DFT results

With r2SCAN, we obtain for NiCu2Sn4 [C2/m, no. 12] (ε_[001] = +2%, uniaxial) a lowest optical-branch frequency at the BZ center (negative for an imaginary mode) of 72.81 cm-1. With vdW-DF, we obtain for CoPt3 [Pm-3m] a lowest optical-branch frequency at the BZ center (negative for an imaginary mode) of 88.79 cm-1. With PBEsol, we obtain for CsK3AuCl3 [Pm-3m, no. 221] ((111) plane strained biaxially by +1.5%) a lowest optical-branch frequency at the BZ center (negative for an imaginary mode) of 22.51 cm-1, a mean clamped-ion dielectric constant of 2.722, an isotropically averaged refractive index n(λ → ∞) of 1.650 and a birefringence n_∥ − n_⊥ relative to the optic axis of -0.003. Calculations on HfZr2SiO8 [I-42m, no. 121] (under an applied pressure of 20 GPa) with r2SCAN yield a lowest optical-branch frequency at the BZ center (negative for an imaginary mode) of 143.5 cm-1, a mean clamped-ion dielectric constant of 4.511, an isotropically averaged refractive index n(λ → ∞) of 2.124 and a birefringence n_∥ − n_⊥ relative to the optic axis of -0.063. With PBEsol, we obtain for BaAg2MoS4 [I222, no. 23] (remark: not the ground state) a lowest optical-branch frequency at the BZ center (negative for an imaginary mode) of -54.96 cm-1. Calculations on Ga2Al2As3P [Fmm2, no. 42] with r2SCAN yield a lowest optical-branch frequency at the BZ center (negative for an imaginary mode) of 97.51 cm-1, an orientation-averaged phonon thermal conductivity at 300 K of 33.66 W/(m·K) and an orientation-averaged phonon thermal conductivity at 300 K for isotopically pure material of 34.35 W/(m·K). Calculations on Cu2CdO4 [I41/amd, no. 141] with r2SCAN yield a lowest optical-branch frequency at the BZ center (negative for an imaginary mode) of 38.07 cm-1. With HSE06, we obtain for W2CrFe [Fm-3m, no. 225] (lattice parameters set to Ta2CrFe values) a lowest optical-branch frequency at the BZ center (negative for an imaginary mode) of 148.9 cm-1. Calculations on CdHgS2 [P-4m2] with Stillinger-Weber (force field) yield a lowest optical-branch frequency at the BZ center (negative for an imaginary mode) of 60.31 cm-1. Calculations on YPt2Zn [P4/mmm] with HSE06 yield a lowest optical-branch frequency at the BZ center (negative for an imaginary mode) of 46.26 cm-1. With PBEsol, we obtain for wolframite NiWO4 ((100) plane strained biaxially by +3%) (remark: not the ground state) a lowest optical-branch frequency at the BZ center (negative for an imaginary mode) of 89.15 cm-1. With PBEsol, we obtain for C54 TiGe2 [Fddd, no. 70] (-1.5% strain along the [001] axis, no transverse cell relaxation) a lowest optical-branch frequency at the BZ center (negative for an imaginary mode) of 95.65 cm-1.